Crystal	Space group	Case	Method	Volume [Å³ per atom]
RaSrF2	No. 166	-	r2SCAN+rVV10	30
TaVGa2	No. 38	-0.8% biaxial strain in the (001) plane	r2SCAN meta-GGA	15
B3PSb2	P3m1	-	DFT-LDA	15
RbSrCaO6I	R3	at 2.5 GPa	PBEsol0	15
V4InSnC2	P-6m2	-	DFT (PBEsol)	13
Zr2PtNiGe2	No. 115	-	optB88-vdW	18
Ti3CoPt2Ge3	No. 155	-	HSEsol	14
ordered Al0.8In0.2P0.8Sb0.2	No. 82	-	HISS	23
Rb2GaH5	No. 107	-	WC	17
In2Ga2AlP5	R3m	-	DFT (PBEsol)	22
ZnTlAlS3Te	P1	-	DFT (PBEsol)	25
KAsTe2	No. 160	-	r2SCAN meta-GGA	32